Computed values

formula & system & theory & remark & result \\
\hline
an O vacancy near the interface of amorphous Al2O3 on amorphous InGaZn4O7 & 2.6 Å into the amorphous InGaZn4O7 from interface 2, total charge +2, reaction: H in the O vacancy + H on a nearby anion → the vacancy + H2 & DFT-r2SCAN & one path at one site in one model; the reactants have a lower arrangement; only H's modes are counted; not checked against measurements & zero-point correction to the forward barrier (with hydrogen) -0.117 eV; zero-point correction to the forward barrier (with deuterium) -0.083 eV; zero-point correction to the reverse barrier (with hydrogen) -0.050 eV; zero-point correction to the reverse barrier (with deuterium) -0.035 eV; zero-point correction to the reaction energy (with hydrogen) -0.067 eV; zero-point correction to the reaction energy (with deuterium) -0.047 eV \\
amorphous HfO2 with 6.7 OH per nm² & reaction O-H* + Hf(NMe2)4 → O-Hf(NMe2)3* + HNMe2 (Hf(NMe2)4 = tetrakis(dimethylamido)hafnium) at a full inhibitor layer of aniline (bound by aniline + OH* → C6H6N* + H2O; 4.2 per nm²), 1.19 nm² cell, gas at 10 Pa & transition-state theory on ωB97M-V//r2SCAN+rVV10 & not checked against measurements; a surface atom is drawn up, over an unknown barrier; an unconfirmed saddle; one patch of a glass that a learned potential made; with estimated vibrations & log10 of the net rate per site in s⁻¹, ignoring competing reactions (150 °C) -25.6; log10 of the net rate per site in s⁻¹, ignoring competing reactions (250 °C) -21.7; log10 of the net rate per site in s⁻¹, ignoring competing reactions (350 °C) -19.1 \\
β-Si$_{3}$N$_{4}$(0001) functionalized with NH$_{2}$ at 6.0/nm² and NH at 6.0/nm² & band of the N-H stretch of hydrogen-bonded NH2 bonded to Mo and Si (one mode per cell) at the reacting site after the step Mo(CO)6 → Mo(CO)5* + CO, cell covering 1.5 square nanometres & DFT-PBEsol & not checked against measurements; the product may have lower forms & infrared intensity (per cell, field normal to the surface) 70 km/mol \\
surface-bound SiN(C(CH$_{3}$)(NCH(CH$_{3}$)$_{2}$))(CH(CH$_{3}$)$_{2}$) on the Si-terminated (111) facet of NiSi$_{2}$ & - & rev-vdW-DF2 & this method missed its lab check & formation energy (against CH4(g), NH3(g), SiH4(g) and H2(g)) 5.53 eV \\